Calculated properties

According to DD-RSH-CAM, Rh<sub>Ga</sub> in luzonite Ga<sub>0.75</sub>Al<sub>0.25</sub>As [No. 215] (alloy with an ordered atomic arrangement) (remark: less sure for a partly filled d or f shell) has a transition level above valence band (+1/0) of 0.38 eV, a transition level below conduction band (+1/0) of 1.51 eV, a transition level above valence band (0/-1) of 0.69 eV and a transition level below conduction band (0/-1) of 1.20 eV.